Simulation summary

HISS gives the •Ge≡Ge3 defect near the Al2O3/Ge(001) interface (0.6 Å into the Ge from interface 2, the lower (001) face of Ge against Al2O3, total charge -1, reaction: Ge-H + H in a bond of the channel → bare Ge + H2) (remark: one path at one site in one model; the bonds that change differ from those named; not checked against measurements) an energy of the initial state relative to the neutral dangling bond alone, H2 in the gas and an electron at the conduction edge of Ge of 0.32 eV and an energy of the transition state relative to the neutral dangling bond alone, H2 in the gas and an electron at the conduction edge of Ge of 1.16 eV.